Simulation summary

Compound	Symmetry	Theory	Result
orthorhombic TlLa₃O₆	Cmc2₁	r²SCAN	mh* along c 2.3 mₑ; hole effective mass along the b axis 5.3 mₑ; hole effective mass along [100] 14 mₑ
AgAuCr2Se4	P-6m2	r²SCAN	mean atomic volume 22.6 Å3/atom
monoclinic La₆S₅	C2/m	r²SCAN+rVV10	C11 121 GPa; C12 42.8 GPa; C13 57.0 GPa; C22 120 GPa; C23 55.1 GPa; C33 106 GPa
tetragonal Ca₂Ag₃ZnSn₄	P4̄m2	r²SCAN	N_3d(EF) of Ca in states/(eV·Ca atom) 0.22; N_4d(EF) of Ag in states/(eV·Ag atom) 0.061; N_3d(EF) of Zn in states/(eV·Zn atom) 0.011; N_5s(EF) of Sn in states/(eV·Sn atom) 0.043; N_5p(EF) of Sn in states/(eV·Sn atom) 0.46
orthorhombic Sc₃AgS	Pnma	r²SCAN	unscreened Drude plasma frequency ħω_p 1.96 eV; lowest unscreened intraband plasma energy over electric-field directions 1.01 eV; position of the lowest plasmon resonance 13.09 eV; −ε′/ε″ (633 nm) 0.27; αs (opaque sample) 47 %; T_lum (film thickness 10 nm) 43 %
CaCo3V4O12	P1	r²SCAN+U	number of electrons in occupied 3d states per Co atom 7.2; occupied Co 3d band center relative to the valence band maximum -3.61 eV; number of electrons in occupied 3d states per V atom 2.9; occupied V 3d band center relative to the valence band maximum -3.78 eV; number of electrons in occupied 2p states per O atom 5.0; occupied O 2p band center relative to the valence band maximum -4.15 eV
Ba2Pd6Bi	C2/m	r²SCAN	N_5d(EF) of Ba in states/(eV·Ba atom) 0.34; N_4d(EF) of Pd in states/(eV·Pd atom) 0.43; N_6s(EF) of Bi in states/(eV·Bi atom) 0.070; N_6p(EF) of Bi in states/(eV·Bi atom) 1.08
triclinic NiGa(BO₃)₂	P1̄	r²SCAN+U	ΔHf -2.08 eV per atom
trigonal PbLaInCl₆	P3̄1c	r²SCAN+rVV10 shifted to the HSE06 gap	absorption threshold for vertical transitions at α = 1 μm⁻¹ 4.38 eV; computed blueshift of the absorption onset from the bandgap 0.06 eV; absorption threshold for vertical transitions at α = 10 μm⁻¹ 4.61 eV; direct absorption coefficient at 589 nm 0.00 per μm; maximum theoretical PV efficiency for a 0.5-micrometer-thick absorber (direct absorption only) 0.0 %
monoclinic BiScSe₃	P2₁/m	r²SCAN+rVV10	electron effective mass at 31° from the normal to the ab plane 0.36 mₑ; conduction-band effective mass along b 0.72 mₑ; electron effective mass in a direction tilted 31 degrees from the a axis 3.0 mₑ
rhombohedral SrRhF₆	R3̄	r²SCAN	rhodium site moment 0.59 μ_B; fluorine site moment 0.04 μ_B
tetragonal Ba₄NTe₂	I4/mmm	r²SCAN+rVV10	C11 65.6 GPa; C12 12.6 GPa; C13 21.5 GPa; C33 73.8 GPa; C44 5.4 GPa; C66 16.5 GPa
tetragonal Ti₈Ni₃Ru	P4/mmm	r²SCAN	Fermi-level density of states 0.74 per eV per atom
tetragonal BaLa₄Au₅	P4/mmm	r²SCAN	mean atomic volume 27.8 Å3/atom
Na4Y3BiS8	R-3m	r²SCAN	nearest-neighbour Y–S distance 2.76 Å; nearest-neighbour Bi–S distance 2.81 Å; nearest-neighbour Na–S distance 2.88 Å
triclinic KScHBP₂O₉	P1̄	r²SCAN	C11 118 GPa; C12 33.7 GPa; C13 37.4 GPa; C22 79.8 GPa; C23 56.8 GPa; C33 102 GPa